As hopping along Si³⁺-O-Si³⁺ at a rough Si(001)/SiO2 interface (across 21: Si-O-Si 146°) | HSE06 (CP2K, on relaxed structures, arrangements: 3, cutoff ry: 1400, force limit: 0.02) | formation energy relative to the atom in crystalline Si 3.79 eV